crystal & system & theory & result \\
\hline
the transition state in the aqueous cleavage of the Hf-O bond of HfF3-OHf(OH)3 (a cluster model of HfO2) by OH⁻ & 3 further explicit waters, etchant at 1 mol/L, hydrolysis; at this point: Hf-O breaks & B3LYP-D4/C-PCM & Hf(central)–O(leaving) bond length 3.281 Å; imag. freq. (abs. value) 85 1/cm \\
reactant complex of the gas-phase reaction Hf(CH3O)(MeCp)2(CH3) + HOSiH2OSiH2OH → Hf(OSiH2OSiH2OH)(CH3O)(MeCp)(CH3) + MeCpH & singlet; path: direct proton transfer from the second OH; second reactant: a molecular model of a pair of neighbouring silanols; surface modeled: silica; MeCpH: 1-methylcyclopentadiene & ωB97X-D3(BJ) & d(Hf–O) for the bond formed by the reaction 3.95 Å; Mayer bond order (MBO) of the Hf–O bond created during the reaction 0.04; d(H–C) for the bond formed by the reaction 3.07 Å; Mayer bond order (MBO) of the H–C bond created during the reaction 0.00; d(H–O) for the bond formed by the reaction 3.15 Å; Mayer bond order (MBO) of the H–O bond created during the reaction 0.00 \\